Formula & Space group & Theory & avg. Bader vol. (Li) [Å3] & avg. Bader vol. (Pd) [Å3] & avg. Bader vol. (Ga) [Å3] \\
\hline
Li2PdGa & F-43m & r2SCAN meta-GGA & 3.4 & 27.5 & 20.9 \\